DFT results

Q: What does PBEsol give for AsLaPRh2 (space group #107)?
A: The volume is 17.7 Å³ per atom.

Q: What does rev-vdW-DF2 give for Ir8Mn (space group #139)?
A: The calculated band gap is 0.00 eV.

Task: estimate the PBEsol result for CaCu2Ti (space group #123).
Answer: longitudinal speed of sound in a polycrystal 4.901 km/s, transverse speed of sound in a polycrystal 2.588 km/s and elastic Debye temperature 334.1 K

Task: estimate the PET-MAD-S 1.6 (machine-learned potential) result for Hf2NZn (space group #166).
Answer: bulk modulus 133 GPa